Calculated properties

diamond cubic Si (space group Fd-3m), In on Si's site next to interstitial C, net spin 1 μB at charge 0 and 0 μB at charge -1
functional: DD-r2SCAN
remark: from an extrapolated curve; such barriers missed their lab check, and real ones can be far lower
classical capture barrier from the configuration-coordinate curves (hole capture at charge -1): 1.07 eV

ZnO (zinc oxide), complex formed by a vacancy on the O sublattice and S at the O position (VO–SO), M$_{tot}$ = 1 μ_B at q = +1, M$_{tot}$ = 0 μ_B at q = 0
functional: DD-r2SCAN
remark: one charge is never the lowest (negative U); such barriers missed their lab check, and real ones can be far lower
classical capture barrier from the configuration-coordinate curves (electron capture at charge +1): 0.03 eV
Marcus capture barrier (electron capture at charge +1): 0.02 eV
classical capture barrier from the configuration-coordinate curves (hole capture at charge 0): 0.25 eV
Marcus capture barrier (hole capture at charge 0): 0.16 eV

monoclinic ZrO2 (space group P21/c), Ti on Zr's site, net spin 2 μB at charge +2 and 1 μB at charge +1
functional: DD-r2SCAN
remark: the same atoms are lower as another defect; the host also self-traps holes; from an extrapolated curve; such barriers missed their lab check, and real ones can be far lower
classical capture barrier from the configuration-coordinate curves (hole capture at charge +1): 0.06 eV
Marcus capture barrier (hole capture at charge +1): 0.06 eV

monoclinic hafnium oxide, complex formed by W at the Hf position and Si at the Hf position (WHf–SiHf), net magnetization 1 μB (q = -1), 2 μB (q = -2), metastable geometry for q = -2
functional: r²SCAN
remark: may be a broken-symmetry spin state; such barriers missed their lab check, and real ones can be far lower
classical capture barrier from the configuration-coordinate curves (electron capture at charge -1): 0.12 eV
Marcus capture barrier (electron capture at charge -1): 0.12 eV